DFT results

When FeSc₂O₃S (P6̄m2, hexagonal) is calculated with PBEsol, the formation energy is -2.30 eV per atom.